{"formula": "Ca₃As₂P", "sg": "P6̄2m", "case": "uniaxial [0001] strain of +0.75%", "xc": "HSE06 hybrid DFT", "remark": "without LO-TO splitting", "highest zone-center phonon [cm⁻¹]": 410}
{"formula": "XeF₂", "sg": "I4/mmm", "case": "external pressure of 2 GPa", "xc": "PET-OMAD-S+D3(BJ) (machine-learned potential)", "remark": "without LO-TO splitting", "highest zone-center phonon [cm⁻¹]": 486}
{"formula": "Mg₂Hg₂SSe₃", "sg": "P3m1", "case": "-3% biaxial strain parallel to (101̄0)", "xc": "PET-OMAD-S (machine-learned potential)", "remark": "without LO-TO splitting", "highest zone-center phonon [cm⁻¹]": 346}
{"formula": "Ag₂Fe₂SeTe₃", "sg": "C2", "xc": "MACE-MPA-0 (machine-learned potential)", "remark": "not the ground state; without LO-TO splitting", "highest zone-center phonon [cm⁻¹]": 225}